Computed values

Q: What does GGA-PBE give for tetragonal magnesium gadolinium germanide MgGd2Ge2 (space group P4/mbm)?
A: The DOS within ~0.2 eV of EF is 0.338 states/eV per atom, the spin polarization near the Fermi level is -4.31 % and the largest single-site spin moment (m_max) is 6.813 Bohr magnetons.

Task: estimate the r²SCAN result for rhombohedral scandium yttrium nitride Sc6YN7 (space group R-3m).
Answer: calculated lowest direct bandgap 1.211 eV